First-principles data

Compound; Space group; Case; Method; Result
CoCrAsO6; #102; -; GGA-PBE; E_form -1.3 eV/atom
NaHfON; #11; -; r²SCAN+rVV10; E_form -2.3 eV/atom
thallium tantalum selenide (Tl3TaSe4); #217; -; r²SCAN with spin-orbit coupling; "CBM Rashba splitting parameter calculated with r²SCAN 0.00 eV Å; valley splitting at the valence band maximum (r2SCAN) 0.000 meV"
pyrite-type SiP2; -; -; r²SCAN+rVV10; total magnetic moment per atom 0.0 μB/atom
vanadium fluoride (V3F8); #10; -; r²SCAN+rVV10; "calculated density 3.75 g/cm3; E_coh per atom 5.20 eV/atom; electronic DOS g(EF) 0.50 per eV per atom"
lanthanum nickel rhenium oxide (La2NiReO6); #148; -; r²SCAN+U+rVV10; calculated density 8.31 g/cm3
YSc2UO6; Pmc21; -; r²SCAN+U; E_form -3.8 eV/atom
TiCrGeC; P63mc; double counting: fixed, kelvin: 600; PBEsol+DMFT at 600 K with a fixed double counting, paramagnetic; "DMFT gap in the paramagnetic phase 0.0 eV; DMFT quasiparticle mass enhancement m*/mb 1.3; Sommerfeld coefficient γ per formula unit from DMFT 5.6 mJ/(mol K²); largest screened local moment along one axis from paramagnetic DMFT 0.4 μB; largest instantaneous local magnetic moment along one axis from DMFT 2.00 μB"